SrPtWO6 in P312; LDA; volume 14 A^3/atom